DFT results

crystal, symmetry, case, functional, remark, formation energy [eV atom⁻¹]
VAg8, "I4/mmm, no. 139", -, DFT-PBEsol, -, 0.2
Sn3SSeTe, "Cm, no. 8", -, DFT-r2SCAN, -, -0.3
Ge2Pb9C5, "R3m, no. 160", -, DFT-r2SCAN, -, 1.0
Nb6AgHg3, "Amm2, no. 38", -, DFT-r2SCAN, -, 0.1
Zr5MoSi4, P4/m, -, SCAN, doubtful: it includes the strain energy of another functional's geometry, -0.9
ZrSnPtSe6, "P3m1, no. 156", -, HSE06+D3(BJ), doubtful: it includes the strain energy of another functional's geometry, -0.8
PdRuSi2, "P4mm, no. 99", -, MACE-MPA-0 (machine-learned potential), -, -0.5
Cu4CdHgSn2Se4Te4, "Amm2, no. 38", -, vdW-DF2, doubtful: it includes the strain energy of another functional's geometry, -0.2
Ti6GeSb, "Pm-3, no. 200", -, DFT (LDA), -, -0.5
AgBiTe2, R-3m, started as P-3m1, MS0, -, -0.1
Zn2AsN3, "Cmc2_1, no. 36", -, DFT-PBEsol, -, 0.0
C18H12Br4, P-1, -, rVV10, -, -0.1
BaSiCl6, "Fm-3m, no. 225", -, PET-MAD-S 1.6 (machine-learned potential), -, -1.7
CuIn6Sb2, P-62m, -, DFT-r2SCAN, -, 0.0
ScPt5As, "P4/mmm, no. 123", -, DFT-PBEsol, -, -0.8
L12 Fe3Pt, Pm-3m, -, DFT-PBEsol, -, 0.0
NiAu, "R-3m, no. 166", -, SevenNet-l3i5 (machine-learned potential), -, 0.2
MgLa2CoAu, P4/mmm, -, DFT-PBEsol, -, -0.2
Ta2Mn4GeSi, "P4/mmm, no. 123", -, DFT-r2SCAN, doubtful: it relaxed to a cell whose proportions differ from the given one's by over 8%, -0.1
Pb3CdSe4, "I4/mmm, no. 139", -, DFT-r2SCAN, -, -0.6
MnGe3S4, "Pmmm, no. 47", -, DFT-PBEsol, not the ground state, -0.3
CoSCl, "C2/m, no. 12", -, rev-vdW-DF2, -, -0.7
Rh5CoAl6, "Cmmm, no. 65", -, r²SCAN+rVV10, -, -1.0
Nb4S6TeSe, "Pm, no. 6", -, vdW-DF2, doubtful: it includes the strain energy of another functional's geometry, -0.9
LuAu2, "P6/mmm, no. 191", -, DFT-HSE06, doubtful: it includes the strain energy of another functional's geometry, -0.7
V2Ru3, "I4/mmm, no. 139", -, OFR2, doubtful: it includes the strain energy of another functional's geometry, -0.2
CuOF, "C2/m, no. 12", -, r²SCAN+D3(BJ), -, -0.8
In3GaSe4, "P3m1, no. 156", -, r²SCAN+D4, -, -0.7
naldrettite (Pd2Sb), -, -, MACE-MPA-0 (machine-learned potential), -, -0.5
Ca2Cu2ZnO2S2, "I4/mmm, no. 139", -, MACE-MPA-0 (machine-learned potential), -, -1.5
NbCoNi, "Cmcm, no. 63", -, DFT-PBEsol, -, -0.2
iron(III) selenide, "R-3c, no. 167", -, DFT (LDA), doubtful: it includes the strain energy of another functional's geometry, -0.4